DFT results

Cd₄OS₃ in Pmn2₁ by r2SCAN meta-GGA -> high-frequency dielectric constant ε∞ (r2SCAN) 5.58
Ag₂MgIn₂S₅ in C222₁ by r2SCAN meta-GGA -> high-frequency dielectric constant ε∞ (r2SCAN) 5.77